Computed values

According to r2SCAN+rVV10, C$_\text{N}$ in Ca$_{2}$Fe$_{2}$Ge$_{2}$N in C2/m (sublattice concentration 1/4) has a density of states within about 0.4 eV of the Fermi level of 0.440 states/eV per atom. At the HISS level, a (11$\bar{2}$0) slab of Ag$_{2}$GaSc$_{4}$Zn in R$\bar{3}$m (7.1 Å thick layer) shows a calculated band gap of 0.00 eV. According to DFT-LDA, a (1 1 0) slab of Ir$_{4}$Ti$_{4}$Zr$_{5}$ in I4/m (7.5 Å thick layer) has a work function of 3.07 eV. At the DFT (PBEsol) level, AgSe$_{3}$Sn$_{2}$Te in R$\bar{3}$m shows a density of states within about 0.4 eV of the Fermi level of 0.401 states/eV per atom.